Computed values

According to DFT-PBE, Th2Zn17-type Nd2Fe15Ga2 has a unit cell dimension a of 8.500 Å and a c lattice constant of 12.57 Å.